DFT results

DFT (r2SCAN) predicts that (0001) cleavage with Co replacing Ru atoms at the fracture plane in Ru (#194) (cobalt sheet concentration 5.26/nm², equivalent to 1 in every 3 primitive planar cells, neutral supercell, to be split at an interlayer distance of 2.13 Å, Co in the still intact crystal) has a Bader charge on Co of 0.19 e, a nearest Co–Ru separation of 2.617 Å, a local magnetic moment on Co of 1.71 μ_B and an expansion perpendicular to the sheet of -0.04 Å.